HSE06 + Boltzmann transport with a constant mean free path run on L12 Pd3Sn (Pm-3m), r2SCAN structure (remark: the same calculation in r2SCAN missed its lab check) finished: apparent charge-carrier density from the modulus of the mean Hall constant at 295 K = 0.198 ×10²² cm⁻³, Hall mobility per nm of mean free path at 295 K = 8.64 cm²/(V s)
LAK + Boltzmann transport with a constant mean free path run on Ag (Fm-3m), r2SCAN structure (remark: the same calculation in r2SCAN missed its lab check) finished: apparent charge-carrier density from the modulus of the mean Hall constant at 295 K = 8.51 ×10²² cm⁻³, Hall mobility per nm of mean free path at 295 K = 0.861 cm²/(V s)